Calculated properties

PbF2(111) in the β phase, reaction Pb(CH3)* + F* + CH4(g) → Pb(CH3)2* + HF(g) at a top Pb atom (originally bonded to 7 F), in-plane supercell area: 1.35 nm2
functional: RPBE//r2SCAN+rVV10
remark: not checked against measurements; may include a rearrangement of the surface
reaction energy ΔE for taking up the ligand: 0.57 eV